At the r²SCAN+rVV10 level, Li4Co3Sn3Sb2O16 (space group #8) shows a nuclear quadrupole coupling constant (NQCC) of ¹²¹Sb of 0.79 mm/s.
At the DFT (r2SCAN) level, ThSbTe (space group #129) shows a nuclear quadrupole coupling constant (NQCC) of ¹²¹Sb of 11.65 mm/s.
At the r²SCAN+rVV10 level, Sr4CoSbO8 (space group #65) shows a nuclear quadrupole coupling constant (NQCC) of ¹²¹Sb of 0.38 mm/s.
At the r²SCAN+rVV10 level, Sr2Fe3Sb(PO4)6 (space group #146) shows a nuclear quadrupole coupling constant (NQCC) of ¹²¹Sb of 0.74 mm/s.